First-principles data

strontium cobalt rhodium phosphide SrCoRhP$_{2}$ (I$\bar{4}$m2) by DFT-r2SCAN -> bulk modulus 85 GPa
TlSrFe2Cl8 (C2/m) by r2SCAN+U+rVV10 -> normalized first moment of the occupied Cl 3p projected density of states about E$_{F}$ -3.04 eV
Ba3Zn4Ga2 (C2/m) by DFT-r2SCAN -> volume-normalized absorption cross section of a small nanosphere in water (400–700 nm) 28 μm²/μm³, volume-normalized absorption cross section of a small nanosphere in water (700–1350 nm) 6.5 μm²/μm³
magnesium mercury cadmium sulfide MgHg$_{2}$CdS$_{4}$ (I$\bar{4}$2m) by r2SCAN+rVV10 -> V$_{zz}$(Mg) 0.137 ×10²¹ V/m², EFG asymmetry parameter η at the Mg site 0.00, absolute value of eQV_zz/h at the magnesium nucleus 0.660 MHz, maximum magnesium nuclear quadrupole resonance (NQR) frequency 0.198 MHz, V$_{zz}$(Cd) 2.40 ×10²¹ V/m², EFG asymmetry parameter η at the Cd site 0.00
V3Pt5 (P4/mmm) by DFT-r2SCAN -> D$_{calc}$ 16.3 g cm⁻³
Y-Zr-In compound YZr$_{2}$In (P4/mmm) by DFT-r2SCAN -> imaginary part of the interband dielectric function at 0.5 eV 60, imaginary part of the interband dielectric function at 0.75 eV 48, imaginary part of the interband dielectric function at 1 eV 39, imaginary part of the interband dielectric function at 1.25 eV 36, imaginary part of the interband dielectric function at 1.5 eV 35, imaginary part of the interband dielectric function at 2 eV 22
Ta-Ni-Al compound Ta$_{2}$NiAl$_{3}$ (R$\bar{3}$m) by DFT-r2SCAN -> spectral reflectance R(λ) at 450 nm 52 %, spectral reflectance R(λ) at 550 nm 47 %, spectral reflectance R(λ) at 633 nm 49 %, spectral reflectance R(λ) at 650 nm 49 %
TlCdAsBr$_{6}$ (P312) by r2SCAN+rVV10 -> density of states effective mass for electrons 3.1 mₑ, N$_{c}$ at 300 K 1.3e+20 per cm³, energy distance from the lowest conduction band to the next 0.04 eV, hole effective mass m$_{p}$* 1.7 mₑ, m$_{dh}$* 1.7 mₑ, hole effective density of states (Nv) at 300 K 5.4e+19 per cm³